First-principles data

compound, space group, system, functional, remark, specific surface energy [J/m²]
Fe2Co, "P-6m2, No. 187", "(11-20) facet, 4.9 Å thick layer", EAM (force field), -, 1.88
Ba2TaN3, "C2/c, No. 15", "(001) facet, 6.6 Å thick layer", PBEsol, -, 0.71
PtSbSe, "Pmn21, No. 31", "(110) facet, 9.6 Å thick layer", optB88-vdW, doubtful: it includes the strain energy of another functional's geometry, 0.61
ZnWO4, "P21/c, No. 14", "(001) facet, 7.7 Å thick layer", r2SCAN, -, 0.99